{"compound": "4-atom niobium nucleus on the surface of monolayer MoSe2", "system": "lowest form found, unreacted with the surface", "method": "HSE06+D3(BJ)//r2SCAN+rVV10", "remark": "the same calculation in r2SCAN+rVV10 missed its lab check; rests on an intact structure that is metastable against reacting with the surface", "dissociation energy into adsorbed 2-atom and 2-atom clusters [eV]": 4.26}
{"compound": "Sn_4 cluster on the clean wurtzite ZnO(10-10) surface", "system": "lowest form found, unreacted with the surface", "method": "DFT-PBEsol", "remark": "the same calculation in r2SCAN+rVV10 missed its lab check", "dissociation energy into adsorbed 2-atom and 2-atom clusters [eV]": 1.29}